Computed values

- aqueous cleavage of the Si-O bond of Si(OH)3-OSiH3 (a cluster model of SiO2) by water (helped by acetic acid), 3 additional explicit waters, etchant concentration 1 mol/L, associative mechanism, alternative to the lowest-energy path located: PBE0-D3(BJ)/SMD//B3LYP-D4 (remark: this method missed its lab check) activation free energy at 25 °C (largest rise from the reactants or any earlier minimum) 76.8 kJ/mol
- hafnon (HfSiO₄), silicon–oxygen divacancy, charge -1, spin 1/2, about C1 symmetry, nucleus: Si with 4 O at 1.62 to 1.63 Å, 3.74 Å from the atom with the most spin: DD-PBE0 on HSE06 geometries (remark: this charge is never the stable one; the isotropic part lacks core polarization) ²⁹Si Fermi contact term -25.3 MHz, axial component b of the ²⁹Si hyperfine tensor (A∥ = a + 2b) -2.77 MHz
- ZrO₂:Gd (Pca2₁, 6.25% cation-site substitution, 1.56% of O sites vacant for charge balance), (001) layer under equibiaxial strain of 0%, one Zr₃₀Gd₂O₆₃ special quasi-random cell, domain-wall-free switching through Pbcm with oxygen displaced across the cation layers: r2SCAN (remark: the same calculation in r2SCAN+rVV10 missed its lab check; real films switch at far lower fields) forward-switching intrinsic Ec, from the steepest gradient of the energy–polarization path 16.6 MV/cm, theoretical intrinsic coercivity from the steepest slope of the polarization-reversal path, backward 15.1 MV/cm
- amorphous multicomponent oxide with In, Ga and Zn cations in a mole ratio of 5:1:3, In atom (bonded to 6 O; 2.90 Å from the defect) at interstitial H (charge +1; as a hydroxyl; nearest metals Zn at 2.4 Å, In at 2.7 Å, In at 2.9 Å, In at 2.9 Å and In at 2.9 Å): HSE06 on r2SCAN geometries (remark: such values missed their lab check, which had only other elements; a learned potential made the glass; includes a lasting rearrangement of the glass) ¹¹⁵In NQCC (C_Q) -194 MHz